DFT results

molybdenum disilicide (MoSi2) [No. 139], free-standing (001) slab, 0.78 nm thick,, 6 atomic layers thick, terminated on each side by Si 1.29 Å above the next Mo plane before relaxation, ordered top-side O adsorption at 9.7×10¹⁴ atoms/cm², [010] transport at 300 K, resolved by projection onto atom-centered spheres | r2SCAN meta-GGA (remark: partly reconstructed from the ideal cut) | G_layer/G_total (ballistic, layer 6 from the top, Si): 13.7 %
osmium (Os) [No. 194], free-standing (10-10) slab, 3.09 nm thick,, thickness 26 atomic layers, osmium outermost on each face, cut 0.79 Å above the subsurface layer, 300 K, current flow in the [1-210] direction, resolved by atomic-sphere projection | r2SCAN meta-GGA (remark: magnetic here, unlike the bulk, perhaps spuriously; functionals differ widely on its moments) | layer-resolved ballistic conductance fraction (layer 1 from the top): 6.1 % | layer-resolved ballistic conductance fraction (layer 2 from the top): 4.8 % | layer-resolved ballistic conductance fraction (layer 3 from the top): 4.5 % | layer-resolved ballistic conductance fraction (layer 4 from the top): 3.7 % | layer-resolved ballistic conductance fraction (layer 5 from the top): 3.4 % | layer-resolved ballistic conductance fraction (layer 6 from the top): 4.0 %
NiAl [Pm-3m], free-standing 1.07 nm thick (111) film, 13 atomic layers, both faces Al-terminated, with 7.1 O atoms/nm² adsorbed in an ordered layer on the top face, 300 K, current along [10-1], by projection on atomic spheres | r2SCAN meta-GGA | G_layer/G_total (ballistic, layer 12 from the top, Ni): 12.8 % | G_layer/G_total (ballistic, layer 13 from the top, Al): 1.7 %
molybdenum phosphide (MoP) [No. 187], free-standing (0001) slab, 0.8 nm thick,, 5 atomic planes, Mo termination on each side, ordered Cl adsorption on the top surface at 5.5 atoms nm⁻², [11-20] transport at 300 K, from projections onto atom-centered spheres | r2SCAN meta-GGA (remark: the adsorbed atoms are so close that they probably repel and overlap) | relative contribution of adsorbed chlorine to the ballistic conductance: 0.8 % | G_layer/G_total (ballistic, layer 1 from the top, Mo): 34.8 % | G_layer/G_total (ballistic, layer 2 from the top, P): 0.8 % | G_layer/G_total (ballistic, layer 3 from the top, Mo): 30.5 % | G_layer/G_total (ballistic, layer 4 from the top, P): 1.0 % | G_layer/G_total (ballistic, layer 5 from the top, Mo): 32.1 %
Rh [Fm-3m], free-standing 1.75 nm thick (110) film, 13 atomic layers, 300 K, current along [1-10], by projection on atomic spheres | r2SCAN meta-GGA (remark: magnetic here, unlike the bulk, perhaps spuriously; functionals differ widely on its moments) | layer-resolved ballistic conductance fraction (layer 1 from the top): 8.0 % | layer-resolved ballistic conductance fraction (layer 2 from the top): 7.7 % | layer-resolved ballistic conductance fraction (layer 3 from the top): 7.1 % | layer-resolved ballistic conductance fraction (layer 4 from the top): 8.4 % | layer-resolved ballistic conductance fraction (layer 5 from the top): 7.2 % | layer-resolved ballistic conductance fraction (layer 6 from the top): 7.4 %
cobalt disilicide (CoSi2) [No. 225], free-standing (111) slab, 1.84 nm thick,, 18 atomic layers thick, terminated on each side by Si 0.77 Å above the next Co plane before relaxation, ordered top-side F adsorption at 8.2×10¹⁴ atoms/cm², [10-1] transport at 300 K, resolved by projection onto atom-centered spheres | r2SCAN meta-GGA (remark: partly reconstructed from the ideal cut) | G_layer/G_total (ballistic, layer 6 from the top, Si): 1.4 % | G_layer/G_total (ballistic, layer 7 from the top, Si): 1.4 % | G_layer/G_total (ballistic, layer 8 from the top, Co): 11.2 % | G_layer/G_total (ballistic, layer 9 from the top, Si): 1.7 % | G_layer/G_total (ballistic, layer 10 from the top, Si): 1.5 % | G_layer/G_total (ballistic, layer 11 from the top, Co): 13.7 %